DFT results

Task: estimate the r²SCAN+rVV10 result for the (0 1 0) surface plane of aluminum antimonide (AlSb) (Pbam, orthorhombic).
Answer: γ_surf 0.59 J/m²

Q: What does an independent-particle absorption spectrum (r²SCAN, shifted to HSE06's gap) give for cadmium zinc selenide (Cd4ZnSe5) (R3m, rhombohedral)?
A: The calculated optical absorption edge minus bandgap is 0.05 eV, the optical birefringence at 589 nm is 0.050 and the refractive index n (λ = 589 nm) is 2.70.

Q: What does r²SCAN give for cesium tantalum tungsten nitride (CsTaW2N6) (I41/amd, tetragonal)?
A: The E_form is -0.70 eV atom⁻¹.

Task: estimate the r²SCAN, harmonic result for NaCs2SbF6 (Fm-3m, cubic) (element: F).
Answer: lowest Γ-point optical phonon frequency (r2SCAN, negative if imaginary) 69 1/cm, r2SCAN maximum zone-center phonon frequency without the nonanalytic correction 443 1/cm, lowest cell-doubling phonon frequency (r2SCAN, negative if imaginary) -83 1/cm, max. imag. phonon freq. (r2SCAN, listed as negative, 0 if none) -83 1/cm and highest phonon frequency calculated with r2SCAN 443 1/cm

Q: What does HSE give for Cu3Au3Nb2Se8 (P222)?
A: The calculated band gap is 1.74 eV.

Task: estimate the r²SCANh result for wurtsalt ZrZnN2 (P3m1, trigonal) (remark: without LO-TO splitting).
Answer: highest-frequency Γ mode without LO–TO splitting 699 1/cm

Task: estimate the r²SCAN+rVV10 result for magnesium tin nitride (MgSnN2) (I-42d, tetragonal).
Answer: E_form -0.54 eV atom⁻¹

Task: estimate the r²SCAN+rVV10 result for palladium copper hydride (Pd4Cu3H3) (I4mm, tetragonal).
Answer: E_form -0.08 eV atom⁻¹

Q: What does a thermal average over PBEsol's bands (fitted to HSE06's, with spin-orbit coupling) give for beryllium gallium tin arsenide (BeGa2SnAs4) (I-4, tetragonal) (carriers: electrons)?
A: The HSE06 conductivity effective mass of electrons is 0.162 m₀.

Task: estimate the r²SCAN result for the W2Si3O12 (0001) surface (P321, trigonal).
Answer: γ_surf 0.69 J/m²

Task: estimate the HSE result for Bi12GeO20 (I-4).
Answer: E_form -1.16 eV atom⁻¹

Q: What does r²SCAN+rVV10 give for Ta2SbAs (P-6m2, hexagonal)?
A: The incompressibility is 166 GPa.

Q: What does phonons alone in r²SCAN, at 300 K give for scandium zirconium nitride (ScZrN2) (P4/nmm, tetragonal) (spin-orbit: if heavy)?
A: The phonon-limited electrical resistivity at 300 K (r2SCAN, including any spin-orbit correction) is 16.97 micro-ohm cm and the conduction-electron mean free path at 300 K calculated with r2SCAN plus any correction for spin-orbit interaction is 8.0 nm.

Q: What does r²SCAN give for TiHfBiAgO6 (R3, rhombohedral)?
A: The E_form is -2.43 eV atom⁻¹.

Task: estimate the Boltzmann equation in r²SCAN+U, with Au's mass set to 107.9 result for CoAuO2 (R-3m) (temperature: 300, mass of: Au, mass: 107.9).
Answer: average lattice thermal conductivity at 300 K (BTE, r2SCAN+U) with the atomic mass of one element changed 78.89 W/m-K, κ_L along the highest-κ_L direction with one element's mass modified (BTE, r²SCAN+U, 300 K) 88.75 W/m-K, minimum over directions of the lattice thermal conductivity κ_l at 300 K from r2SCAN+U Boltzmann transport with mass substitution on one element 59.17 W/m-K, r²SCAN+U Boltzmann-transport phonon thermal conductivity anisotropy factor (maximum/minimum) at 300 K with one element's atomic mass altered 1.50, directionally averaged lattice thermal conductivity of the isotopically pure crystal at 300 K from the Boltzmann transport equation using r²SCAN+U, with an altered atomic mass for one element 78.99 W/m-K and mean phonon Γ/ω at 300 K (r2SCAN+U BTE, atomic mass of one species altered) 0.36 %

Q: What does r²SCAN give for the (1 1 0) surface plane of Pt6GaAl intermetallic (Fm-3m, cubic)?
A: The work function is 4.84 eV.